First-principles data

Q: What does DFT-HSE06 give for the Fe_{Zn} defect in Zn4Zr3Se [I4/mcm, #140] (1 in 16)?
A: The density of states within about 0.4 eV of the Fermi level is 0.392 states/eV per atom, the spin polarisation near the Fermi level is -3.17 % and the largest spin moment on one atom is 2.950 μB.

Q: What does DFT-PBEsol give for the Ge_{Bi} defect (8-fold site) in Bi5La3Mg [P63/mcm, #193] (1 in 20)?
A: The density of states within about 0.4 eV of the Fermi level is 0.579 states/eV per atom.

Q: What does HSE12s give for the Pb_{In} defect in AlInZnZr [Pmmm, #47] (1 in 8)?
A: The density of states within about 0.4 eV of the Fermi level is 0.243 states/eV per atom.

Q: What does DFT (LDA) give for the Mo_{V}⁰ defect in VMo2O6 [P42/mnm, #136] (36-atom cell)?
A: The density of states within about 0.4 eV of the Fermi level is 0.506 states/eV per atom, the spin polarisation near the Fermi level is 11.67 %, the net spin moment of the cell is 2.566 μB and the largest spin moment on one atom is 1.054 μB.

Task: estimate the MS-PBEl result for SiSn [I-4m2].
Answer: density of states within about 0.4 eV of the Fermi level 0.071 states/eV per atom

Q: What does DFT-r2SCAN give for the N_{B} defect in AlB2-type plutonium diboride [P6/mmm, #191] (1 in 24) (remark: not the ground state; doubtful: the cells may be in different spin or electronic states, so their differences needn't come from the stated change)?
A: The density of states within about 0.4 eV of the Fermi level is 0.784 states/eV per atom, the spin polarisation near the Fermi level is 56.24 %, the net spin moment of the cell is 47.87 μB and the largest spin moment on one atom is 4.177 μB.

Task: estimate the DFT-r2SCAN result for the Al_{Si} defect in Ti5Si2Bi [Fmmm, #69] (1 in 8).
Answer: density of states within about 0.4 eV of the Fermi level 0.999 states/eV per atom

Q: What does v2-sregTM give for the Bi_{Mo} defect (site 3 of 3) in MoHfN2 [P312, #149] (1 in 9)?
A: The density of states within about 0.4 eV of the Fermi level is 0.333 states/eV per atom.

Task: estimate the DFT-r2SCAN result for Mg4Au3 [Fmmm, #69].
Answer: density of states within about 0.4 eV of the Fermi level 0.300 states/eV per atom

Q: What does BEEF-vdW give for the Mo_{i}⁰ defect in Mo3NbS7Se [Pm, #6] (24-atom cell) (remark: doubtful: the cells may differ in a second way, such as a distortion that only some of them made, so their differences needn't come from the stated change)?
A: The density of states within about 0.4 eV of the Fermi level is 0.257 states/eV per atom.

Q: What does SOGGA give for the Al_{Sn} defect (6-fold site) in Sn4AuPt2 [R-3m, #166] (1 in 16)?
A: The density of states within about 0.4 eV of the Fermi level is 0.344 states/eV per atom.

Task: estimate the BLYP result for Se substituting for S in Y4SnN2S [P-6m2] (1 in 4).
Answer: density of states within about 0.4 eV of the Fermi level 0.335 states/eV per atom